Computed values

Calculations on HfPd5Zn (space group P4/mmm) (on the lattice of NbPd5Zn) with PBEsol yield a room-temperature resistivity of 11 μΩ cm.
Calculations on Ti4CN3 (space group I4/mmm) with r2SCAN yield a room-temperature resistivity of 16 μΩ cm.
Calculations on Sc6O (space group #162) with PBEsol yield a room-temperature resistivity of 56 μΩ cm.
With PBEsol, we obtain for AuAg4In (space group P3m1) a room-temperature resistivity of 5 μΩ cm.
Calculations on Ta3W5 (space group #25) with r2SCAN yield a room-temperature resistivity of 43 μΩ cm.
With r2SCAN, we obtain for Nb6VZn (space group #139) (remark: doubtful) a room-temperature resistivity of 71 μΩ cm.
Calculations on Y5Mg (space group #187) with PBEsol (remark: doubtful) yield a room-temperature resistivity of 190 μΩ cm.
With PBEsol, we obtain for LaAgGa2 (space group #166) a room-temperature resistivity of 30 μΩ cm.
With r2SCAN, we obtain for BaMgIn3 (space group #119) a room-temperature resistivity of 29 μΩ cm.
With PBEsol, we obtain for Zr6IrPd (space group #139) a room-temperature resistivity of 46 μΩ cm.
Calculations on Ti3Pd (space group #223) with PBEsol yield a room-temperature resistivity of 68 μΩ cm.
With PBEsol, we obtain for Y2Rh3Si (space group #166) a room-temperature resistivity of 24 μΩ cm.
With PBEsol, we obtain for Zr6AlC (space group #148) (remark: doubtful) a room-temperature resistivity of 125 μΩ cm.
With PBEsol, we obtain for V6WSn (space group Pm-3) (on the lattice of V6WGe) a room-temperature resistivity of 50 μΩ cm.
Calculations on TiTaWMo (space group #6) with PBEsol yield a room-temperature resistivity of 16 μΩ cm.
Calculations on Ti4V2CN5 (space group P3m1) with PBEsol yield a room-temperature resistivity of 57 μΩ cm.
Calculations on Hf2O (space group #164) with PBEsol yield a room-temperature resistivity of 20 μΩ cm.
Calculations on TaTi3Mo4 (space group #47) with r2SCAN (remark: doubtful) yield a room-temperature resistivity of 40 μΩ cm.
Calculations on Zr4NiSn (space group #97) (on the lattice of Zr4NiGe) with r2SCAN yield a room-temperature resistivity of 103 μΩ cm.
Calculations on YNiCuSi2 (space group #119) with r2SCAN yield a room-temperature resistivity of 11 μΩ cm.
Calculations on Ti2InN (space group #194) with PBEsol yield a room-temperature resistivity of 32 μΩ cm.
With PBEsol, we obtain for PtCu2Al (space group #25) a room-temperature resistivity of 7 μΩ cm.
With PBEsol, we obtain for TaTi2Mo3 (space group #123) a room-temperature resistivity of 23 μΩ cm.
Calculations on Sc2ZrMg (space group #25) with r2SCAN yield a room-temperature resistivity of 114 μΩ cm.